[r2SCAN+rVV10] α-cristobalite SiO2(101) with 4.9 single silanols per nm², surface O atom (bonded to Si, and to Hf of the adsorbate; 0.4 Å below the adsorbate-free surface's top heavy atom) beside the adsorbed product of the step O-Hf(C5H5)(NMe2)2* + iPrOH → O-Hf(C5H5)(NMe2)(OiPr)* + HNMe2 (earlier: HfCp(NMe2)3 binds at O-H and loses NMe2 as HNMe2), coverage 0.61 per nm² (remark: the product may have lower forms): d_O-Si = 1.59 angstrom, surface–adsorbate O–Hf bond length = 1.96 angstrom